transition-state theory on rev-vdW-DF2//r²SCAN+rVV10 run on amorphous SiO2 with 4.1 OH per nm², reaction O-H* + SiMe3(NEt2) → O-SiMe3* + HNEt2 (SiMe3(NEt2) = (diethylamino)trimethylsilane), 1.45 nm² cell, gas at 10 Pa (remark: this method missed its lab check on sticking probabilities; one patch of a glass that a learned potential made; the adsorbed and transition states count from slightly different forms of the surface; the reference surface relaxed to a lower form; the slab has a lower form) finished: Ea(from adsorbed state, 250 °C) in the Arrhenius rate law = 0.49 eV, log10 of the first-order rate constant for reaction of the adsorbed species, in s⁻¹, at 250 °C = 6.9
binary-encounter-Bethe (BEB) theory on Hartree-Fock orbitals with an ωB97M-V threshold run on gaseous c-C2H4O, name: ethylene oxide (remark: not checked against measurements) finished: electron collisional ionisation rate coefficient in a Maxwellian plasma with kT_e = 2 eV = 1.3e-16 m³/s, electron collisional ionisation rate coefficient in a Maxwellian plasma with kT_e = 3 eV = 1.1e-15 m³/s, electron collisional ionisation rate coefficient in a Maxwellian plasma with kT_e = 5 eV = 7.4e-15 m³/s, electron collisional ionisation rate coefficient in a Maxwellian plasma with kT_e = 10 eV = 4.1e-14 m³/s
PBE0-D3(BJ)/SMD//B3LYP-D4 run on the aqueous oxidation of the Si-Si bond of Si(OSiH3)2(SiH3)-SiH3 (a cluster model of silicon under its native oxide) by HO2⁻, 3 further explicit waters, etchant at 1 mol/L, multistep oxidation (remark: this method missed its lab check; no saddle was found, so a constrained structure stands in for it) finished: ΔG‡(TS1) vs. separated reactants (Si–O formation, 25 °C) = 29.2 kJ mol⁻¹
r²SCAN-D4//ωB97X-D3(BJ) run on gas-phase dissociative ionization e⁻ + GeH3(tBu) → GeH2(tBu)⁺ + H + 2 e⁻ (remark: not checked against measurements) finished: thermodynamic threshold (T = 0 K) = 10.51 eV
rev-vdW-DF2 run on clean monoclinic WO3(001), ordered monolayer of the phosphonic acid C2H7O3P (R-PO(OH)2 → RPO3H* + H*, R = ethyl, H* on a surface anion), grafting density 3.69 molecules/nm², 2 per simulation cell (remark: this kind of calculation missed its lab check; protons moved, so the layer isn't quite the equation's product) finished: adlayer thickness from the outermost atom of the uncoated surface to that of the adsorbates, disregarding hydrogen = 2.9 angstrom
r²SCAN+rVV10//rev-vdW-DF2 run on reaction Me-amd* → CH3NC(CH2)NCH3* + H* on Si-terminated MnP-type RhSi(011) (axes b < a < c), Me-amd: N,N'-dimethylacetamidinate (remark: not checked against measurements) finished: energy of reaction with all species adsorbed separately = 0.67 eV
transition-state theory with Eckart tunneling on ωB97M-V//ωB97X-D3(BJ) run on gas-phase oxidative addition Rh(acac)(CO) + N2H4 → Rh(acac)(NH2)2(CO), acac: acetylacetonate (remark: this method missed its lab check on rates; spin-contaminated; may be far slower at low pressure) finished: log₁₀ reaction probability per collision (100 °C, high-pressure limit) = -12.5, log₁₀ reaction probability per collision (200 °C, high-pressure limit) = -11.0, log₁₀ reaction probability per collision (300 °C, high-pressure limit) = -10.0, log₁₀ reaction probability per collision (400 °C, high-pressure limit) = -9.2
HSE06 run on β-silicon nitride, V_N-Mg_Si pair, ground-state structure at each charge state q (remark: not checked against measurements) finished: (−2/−1) CTL above the VBM = 4.36 eV, pressure coefficient of the (-1/-2) charge transition level with respect to the valence band edge = 25 meV/GPa, pressure dependence of the (-1/-2) level depth below EC, d(EC − ET)/dP = -12 meV/GPa